Calculated properties

Formula	Space group	Case	Method	Remark	Result
PtSnS4	C2/m	valence-band holes	r2SCAN + SOC	-	Seebeck coefficient at 300 K (doping 1e+18 per cm³) 568 μV/K; Seebeck coefficient at 300 K (doping 1e+19 per cm³) 370 μV/K; Seebeck coefficient at 300 K (doping 1e+20 per cm³) 180 μV/K; Seebeck coefficient at 300 K (doping 1e+21 per cm³) 43 μV/K
r-BN	R3m	valence-band holes	HSE06 + SOC	-	Seebeck coefficient at 300 K (doping 1e+18 per cm³) 693 μV/K; Seebeck coefficient at 300 K (doping 1e+19 per cm³) 495 μV/K; Seebeck coefficient at 300 K (doping 1e+20 per cm³) 297 μV/K; Seebeck coefficient at 300 K (doping 1e+21 per cm³) 106 μV/K
double perovskite Ca2ScNbO6	-	valence-band holes	HSE06 + SOC	-	Seebeck coefficient at 300 K (doping 1e+18 per cm³) 733 μV/K; Seebeck coefficient at 300 K (doping 1e+19 per cm³) 536 μV/K; Seebeck coefficient at 300 K (doping 1e+20 per cm³) 344 μV/K; Seebeck coefficient at 300 K (doping 1e+21 per cm³) 182 μV/K
Ca4NF5	Immm	valence-band holes	r2SCAN + SOC	-	Seebeck coefficient at 300 K (doping 1e+18 per cm³) 727 μV/K; Seebeck coefficient at 300 K (doping 1e+19 per cm³) 529 μV/K; Seebeck coefficient at 300 K (doping 1e+20 per cm³) 334 μV/K; Seebeck coefficient at 300 K (doping 1e+21 per cm³) 160 μV/K
Ge-I	-	electron carriers	HSE06 + SOC	-	Seebeck coefficient at 300 K (doping 1e+18 per cm³) -421 μV/K; Seebeck coefficient at 300 K (doping 1e+19 per cm³) -229 μV/K; Seebeck coefficient at 300 K (doping 1e+20 per cm³) -77 μV/K; Seebeck coefficient at 300 K (doping 1e+21 per cm³) -32 μV/K
CaSbAsO6	P-31c	electron carriers	r2SCAN + SOC	-	Seebeck coefficient at 300 K (doping 1e+18 per cm³) -389 μV/K; Seebeck coefficient at 300 K (doping 1e+19 per cm³) -200 μV/K; Seebeck coefficient at 300 K (doping 1e+20 per cm³) -62 μV/K
BaSi6ON8	Imm2	electron carriers	HSE06 + SOC	-	Seebeck coefficient at 300 K (doping 1e+18 per cm³) -591 μV/K; Seebeck coefficient at 300 K (doping 1e+19 per cm³) -394 μV/K; Seebeck coefficient at 300 K (doping 1e+20 per cm³) -215 μV/K; Seebeck coefficient at 300 K (doping 1e+21 per cm³) -95 μV/K
Sr2SnS3	Immm	valence-band holes	r2SCAN + SOC	-	Seebeck coefficient at 300 K (doping 1e+18 per cm³) 626 μV/K; Seebeck coefficient at 300 K (doping 1e+19 per cm³) 428 μV/K; Seebeck coefficient at 300 K (doping 1e+20 per cm³) 233 μV/K; Seebeck coefficient at 300 K (doping 1e+21 per cm³) 58 μV/K
CaZnO2	P3121	valence-band holes	r2SCAN + SOC	The holes are so heavy that they may hop rather than move in bands, which the calculation assumes	Seebeck coefficient at 300 K (doping 1e+18 per cm³) 782 μV/K; Seebeck coefficient at 300 K (doping 1e+19 per cm³) 584 μV/K; Seebeck coefficient at 300 K (doping 1e+20 per cm³) 388 μV/K; Seebeck coefficient at 300 K (doping 1e+21 per cm³) 202 μV/K
Sc3GaO6	R-3	electron carriers	HSE06 + SOC	-	Seebeck coefficient at 300 K (doping 1e+18 per cm³) -712 μV/K; Seebeck coefficient at 300 K (doping 1e+19 per cm³) -514 μV/K; Seebeck coefficient at 300 K (doping 1e+20 per cm³) -318 μV/K; Seebeck coefficient at 300 K (doping 1e+21 per cm³) -137 μV/K
LaAl(BO3)2	R-3	valence-band holes	HSE06 + SOC	-	Seebeck coefficient at 300 K (doping 1e+18 per cm³) 799 μV/K; Seebeck coefficient at 300 K (doping 1e+19 per cm³) 600 μV/K; Seebeck coefficient at 300 K (doping 1e+20 per cm³) 403 μV/K; Seebeck coefficient at 300 K (doping 1e+21 per cm³) 209 μV/K
SrMg2CrN4	Pmn21	electrons	r2SCAN + SOC	-	Seebeck coefficient at 300 K (doping 1e+18 per cm³) -730 μV/K; Seebeck coefficient at 300 K (doping 1e+19 per cm³) -532 μV/K; Seebeck coefficient at 300 K (doping 1e+20 per cm³) -334 μV/K; Seebeck coefficient at 300 K (doping 1e+21 per cm³) -147 μV/K
hexagonal Ho(OH)3	-	valence-band holes	HSE06	-	Seebeck coefficient at 300 K (doping 1e+18 per cm³) 526 μV/K; Seebeck coefficient at 300 K (doping 1e+19 per cm³) 329 μV/K; Seebeck coefficient at 300 K (doping 1e+20 per cm³) 150 μV/K; Seebeck coefficient at 300 K (doping 1e+21 per cm³) 57 μV/K
B1 AgF	-	electron carriers	HSE06 + SOC	-	Seebeck coefficient at 300 K (doping 1e+18 per cm³) -384 μV/K; Seebeck coefficient at 300 K (doping 1e+19 per cm³) -195 μV/K; Seebeck coefficient at 300 K (doping 1e+20 per cm³) -59 μV/K
CsCl-type HfOs	-	electron carriers	HSE06 + SOC	-	Seebeck coefficient at 300 K (doping 1e+18 per cm³) 6 μV/K; Seebeck coefficient at 300 K (doping 1e+19 per cm³) 6 μV/K; Seebeck coefficient at 300 K (doping 1e+20 per cm³) 6 μV/K; Seebeck coefficient at 300 K (doping 1e+21 per cm³) 3 μV/K
Ba2ZnBiP	P21/m	valence-band holes	r2SCAN + SOC	The undoped crystal's own electrons and holes change the coefficient by 10 μV/K or more up to 10¹⁸ per cm³ at 600 K and up to 10¹⁹ at 900 K, and the second set's often at heavier doping and lower temperature too. Those values hang on the gap, and on giving electrons and holes the same relaxation time. r2SCAN usually makes a gap too narrow. HSE06 gives these bands a gap of 0.64 eV	Seebeck coefficient at 300 K (doping 1e+18 per cm³) 348 μV/K; Seebeck coefficient at 300 K (doping 1e+19 per cm³) 169 μV/K; Seebeck coefficient at 300 K (doping 1e+20 per cm³) 63 μV/K